First-principles data

compound & symmetry & method & remark & result \\
\hline
monoclinic TiCa₂Na₄As₄ & No. 9 & r2SCAN+rVV10 & - & theoretical energy gap 1.52 eV \\
tetragonal Ti₅S₄ & No. 87 & r2SCAN meta-GGA & - & real relative permittivity (n² − k²) at 633 nm -0.86; imaginary part of the dielectric function at 633 nm 16 \\
triclinic Co₂Ti₃VP₆O₂₄ & No. 1 & r2SCAN+U & - & electron effective mass m_n* (density of states) 8.8 m_0; electron effective density of states (Nc) at room temperature 6.6e+20 cm^-3; gap to the next-higher conduction band in the same spin channel 0.04 eV; energy separation to the opposite-spin conduction band minimum 0.19 eV; DOS effective mass m*_DOS (holes) 16 m_0; VB effective density of states at room temperature 1.7e+21 cm^-3 \\
monoclinic VPbRbO₅ & No. 15 & r2SCAN meta-GGA & - & average Bader volume per Rb atom 23.6 Å3; average Bader volume per Pb atom 14.4 Å3; average Bader volume per V atom 7.7 Å3; average Bader volume per O atom 16.2 Å3 \\
monoclinic C₁₄H₁₈Ag₂Br₄N₂ & No. 14 & r2SCAN+rVV10 & - & first-order pressure coefficient of the electronic gap 109 meV/GPa; theoretical slope of E_g versus the natural logarithm of volume -1.31 eV; B 12.0 GPa \\
monoclinic Mo₃Ti₄ & No. 8 & r2SCAN meta-GGA & - & elastic constant C46 5.9 GPa \\
tetragonal Pt₃IrSr₂Ge₄ & No. 115 & r2SCAN meta-GGA & - & CIELAB lightness 81; CIE a* -4; CIELAB b* 13; chroma in the CIE L*a*b* colour space 14 \\
W2RhPt & P4/mmm & r2SCAN meta-GGA & - & K_0 320 GPa \\
tetragonal InY₃O & No. 129 & r2SCAN meta-GGA & - & elastic constant C11 105 GPa; elastic constant C12 96.1 GPa; elastic constant C13 31.4 GPa; elastic constant C33 146 GPa; elastic constant C44 40.9 GPa; elastic constant C66 75.1 GPa \\
tetragonal Al₂Cu₄TiMg & No. 123 & r2SCAN meta-GGA & - & zz component of the Mg electric-field-gradient tensor in its principal axis system 0.03 ×10²¹ V/m²; zz component of the Ti electric-field-gradient tensor in its principal axis system -0.96 ×10²¹ V/m²; Ti quadrupolar asymmetry parameter η_Q 0.00; Ti quadrupolar coupling constant C_Q (absolute value) 5.75 MHz; highest ν_NQR(Ti) 1.23 MHz; zz component of the Cu electric-field-gradient tensor in its principal axis system -1.34 ×10²¹ V/m² \\
orthorhombic FeLa & No. 69 & r2SCAN+rVV10 & - & Fe–Fe nearest-neighbor distance 2.33 angstrom; shortest La–Fe distance 2.97 angstrom \\
Cu2MgSe2 & P21 & r2SCAN meta-GGA & - & effective mass of electrons 0.21 m_0 \\
rhombohedral CuBiO₂ & No. 166 & r2SCAN shifted to the HSE06 gap & - & n_∞ 2.31; optical permittivity ε_opt 5.35; real part of the complex refractive index at 589 nm 2.44; optical birefringence (λ → ∞) 0.159; Δn(589 nm) 0.206; threshold energy for direct absorption of 1 per micrometer 3.01 eV \\
trigonal TcLiNaBr₆ & No. 163 & r2SCAN+rVV10 & - & theoretical energy gap 1.76 eV \\
monoclinic ordered Cs₀.₅Rb₀.₅SeH & No. 6 & HSE06 hybrid DFT & - & theoretical energy gap 3.63 eV \\
monoclinic Zr₂UK₂S₆ & No. 12 & r2SCAN+rVV10 & - & magnetic moment per atom 0.00 μ_B/atom \\
trigonal Ga₂Cu₂YLa & No. 164 & r2SCAN meta-GGA & - & bare conduction-electron plasma energy E_p 3.52 eV; smallest principal value of unscreened ħω_p 3.46 eV; lowest plasmon energy 13.03 eV; localised surface plasmon Q factor (−ε_1/ε_2) for 633 nm light 0.42; solar absorptance of an opaque sample 44 %; visible light transmittance of a 10 nm film 38 % \\
Mg3Pt4Zn & I4/mmm & r2SCAN meta-GGA & - & elastic constant C11 229 GPa; elastic constant C12 108 GPa; elastic constant C13 127 GPa; elastic constant C33 179 GPa; elastic constant C44 87.7 GPa; elastic constant C66 96.2 GPa \\
tetragonal PdTiHf & No. 129 & r2SCAN meta-GGA & - & theoretical band gap including spin-orbit coupling 0.00 eV \\
rhombohedral ordered PbTe₀.₅S₀.₅ & No. 166 & r2SCAN+rVV10 & - & ab-plane hole mass 0.15 m_0; hole effective mass along [001] 0.18 m_0 \\
hexagonal PtMn₃Nb₂ & No. 194 & r2SCAN meta-GGA & - & theoretical energy gap 0.00 eV \\
tetragonal PbBaBr₄ & No. 123 & r2SCAN shifted to the HSE06 gap + spin-orbit coupling & - & threshold energy for direct absorption of 1 per micrometer 3.25 eV; theoretical absorption onset relative to the band gap 0.15 eV; threshold energy for direct absorption of 10 per micrometer 3.83 eV; coefficient of direct absorption for 589 nm light 0.00 per μm; theoretical maximum power conversion efficiency of a 0.5 μm thick solar cell from direct absorption 2.5 % \\
orthorhombic VCrCs₂S₄ & No. 70 & r2SCAN+rVV10 & - & ΔE_f -1.25 eV atom⁻¹ \\
orthorhombic GaScMnS₄ & No. 62 & r2SCAN meta-GGA & - & maximum spin moment within an atomic sphere 4.33 μB; mean spin splitting ⟨ΔE_s⟩ of the filled bands (topmost 1 eV) 0.011 eV; average spin splitting in the lowest 1 eV of unoccupied states 0.017 eV; min E(other magnetic orders) − min E(altermagnetic orders) 1.1 meV per magnetic atom \\
triclinic C₉H₁₀N₄O₄ & No. 2 & r2SCAN+rVV10 shifted to the HSE06 gap & - & refractive index n at 39° from [010] (λ = 589 nm) 1.50; refractive index at 589 nm in a direction 48° from the a axis 2.15; refractive index at 589 nm at 37° to the c axis 2.68 \\
NbV3O10 & P-4m2 & r2SCAN+rVV10 shifted to the HSE06 gap & - & theoretical absorption onset relative to the band gap 0.47 eV; threshold energy for direct absorption of 10 per micrometer 3.90 eV; coefficient of direct absorption for 589 nm light 0.00 per μm; theoretical maximum power conversion efficiency of a 0.5 μm thick solar cell from direct absorption 4.1 % \\
monoclinic IrH₂Cl₆ & No. 15 & HSE06 hybrid DFT & - & theoretical smallest direct band-gap energy E_g,dir 1.39 eV \\
cubic ZnAuYLa & No. 216 & r2SCAN meta-GGA & - & gold 5d occupation number per atom 9.5; DOS-weighted average of E − E_F over occupied Au 5d states -4.92 eV; zinc 3d occupation number per atom 9.9; DOS-weighted average of E − E_F over occupied Zn 3d states -7.34 eV \\
monoclinic PdSbSe₄ & No. 12 & r2SCAN+rVV10 & - & theoretical band gap including spin-orbit coupling 0.00 eV \\
Sr2TaNb4O9 & P4/mmm & r2SCAN meta-GGA & - & average Bader charge of Sr 1.66 e; average Bader charge of Ta 2.84 e; average Bader charge of Nb 1.50 e; average Bader charge of O -1.35 e \\
orthorhombic CrUC₂ & No. 62 & r2SCAN meta-GGA & With all its spins parallel, the crystal lies 56 meV per spin above this order in r2SCAN, which is far less than in the model. So its spins don't follow the model, and none of these values can be relied on & mean Cr spin moment together with the spin it induces in its surroundings 1.14 μB \\
tetragonal BaSe₃ & No. 113 & r2SCAN+rVV10 & - & first-order pressure coefficient of the electronic gap 16.1 meV/GPa; theoretical slope of E_g versus the natural logarithm of volume -0.58 eV; theoretical volume deformation potential of the minimum direct band gap 0.16 eV; B 36.3 GPa \\